Simulation summary

## rhombohedral ordered Cs0.2Rb0.8I [R-3m], point defect Ba_Rb (site 2 of 2), 1 in 12
HSE06 results
calculated width of the largest electronic gap close to EF: 4.362 eV
calculated E_LUMO − E_HOMO: 0.000 eV

## Ga2BP3 [Cm], (010) surface, 16.3 Å film
mBEEF results
remark: doubtful: it includes the strain energy of another functional's geometry
surface energy σ: 0.84 J/m2

## Mo7WCr [Fmm2]
HSE06 results
average volume per atom: 15.0 Å³ per atom

## hexagonal PdNiSn [P-62m]
MACE-MPA-0 (machine-learned potential) results
remark: without LO-TO splitting
highest-frequency Γ mode without LO–TO splitting: 210 cm⁻¹

## monoclinic Rb2AgCl7 [C2/m], (0 1 0) slab, 13.7 Å film
r2SCAN results
calculated bandgap energy: 0.86 eV

## monoclinic Ta4CN [C2/m], point defect V_C⁰, 36-atom cell, from the pure elements
PBEsol results
defect formation enthalpy ΔHf: 2.61 eV

## monoclinic BiTe2 [C2/m], 2D sheet, 2 layers
r2SCAN+D3(BJ) results
⟨dNN⟩: 2.841 Å
thickness between the outermost atoms: 8.898 Å
mean layer spacing: 5.360 Å

## monoclinic Sn5GeSe6 [C2/m], (0 1 0) slab, 12.5 Å film
r2SCAN results
E_vac − E_CBM: 3.75 eV

## tetragonal ordered Mg0.4Cd0.6S [I-4m2], (1 0 0) slab, 4.1 Å film
r2SCAN results
surface energy σ: 0.47 J/m2

## orthorhombic RbTlAu2I4 [I222], (0 0 1) slab, 13.0 Å film
HSE06 results
calculated bandgap energy: 3.86 eV

## tetragonal Ta3Cu2 [I4/mmm], point defect W_Ta (14-fold site), 6.67% W
r2SCAN results
density of electronic states g(E) within roughly 0.4 eV on either side of the Fermi level: 0.506 states/eV per atom

## monoclinic ordered Sn0.5Ge0.5Bi2Se4 [Cm]
PET-MAD-S 1.6+D3(BJ) (machine-learned potential) results
E_form: -0.39 eV/atom

## hexagonal BaZnSn [P6_3/mmc], point defect Al_Zn, 1 in 8
r2SCAN+SOC results
substitution energy: 0.20 eV

## monoclinic CdHg5S3Se3 [Cm]
r2SCAN results
ρ_calc: 7.218 g/cm^3
⟨dNN⟩: 2.588 Å
length of lattice vector a: 7.412 Å
b-axis lattice constant: 12.84 Å
c lattice constant: 7.427 Å
interaxial angle β in the conventional cell: 109.4 degrees

## tetragonal LaNiCuSi2 [P4/nmm]
PBEsol results
density of electronic states g(E) within roughly 0.2 eV on either side of the Fermi level: 0.390 states/eV per atom
GH: 74.98 GPa
aggregate Young's modulus Y (VRH): 188.4 GPa
C11: 234.8 GPa
C12: 53.79 GPa
C13: 95.24 GPa

## Mg4Y5Zn [P4/mmm], (110) surface, 10.3 Å film
HSE12 results
density of electronic states g(E) within roughly 0.2 eV on either side of the Fermi level: 0.897 states/eV per atom

## RbNaPtF6 [P312], neutral Na interstitial, 27-atom cell, from the pure elements
PET-OMat-S (machine-learned potential) results
defect formation enthalpy ΔHf: -2.47 eV

## ScSbSe2Te, point defect Te_Sb⁰ (site 3 of 3) in a sheet, 30-atom cell
r2SCAN results
remark: doubtful
total spin magnetic moment of the cell: 0.333 μB
maximum spin magnetic moment on a single atom: 0.107 μB

## triclinic MgGa2Se2Te2 [P1], point defect Cu_Mg, 1 in 5
r2SCAN results
substitution energy: 2.60 eV

## Hf5Sb3 [Fmmm], neutral Hf vacancy (4-fold site), 32-atom cell, Hf-rich
PBEsol results
defect formation enthalpy ΔHf: 1.09 eV

## hexagonal Sc3PtZn3Si2 [P-62m]
MACE-MPA-0 (machine-learned potential) results
C44: 72.06 GPa
isotropic Poisson ratio (VRH): 0.241
longitudinal acoustic velocity (polycrystalline average): 5.043 km s⁻¹
S-wave velocity of the polycrystalline material: 2.944 km s⁻¹
θD from the mean sound velocity: 377.9 K

## monoclinic TiS3 [P2_1/m], point defect Co_Ti, 1 in 8
LDA results
remark: doubtful: the moment doesn't fit the electron count, so bands are partly filled on this k-mesh
calculated width of the largest electronic gap close to EF: 0.278 eV
calculated E_LUMO − E_HOMO: 0.000 eV
lab value: undoped TiS3 (P21/m): band gap = 1.3 eV

## orthorhombic MgInBr3 [Pnma], (0 1 0) slab, 5.9 Å film
r2SCAN results
surface energy σ: 0.20 J/m2

## cubic Pt3In8Ga [Pm-3m], point defect Ga_Pt⁰, 24-atom cell
PBEsol results
density of electronic states g(E) within roughly 0.4 eV on either side of the Fermi level: 0.314 states/eV per atom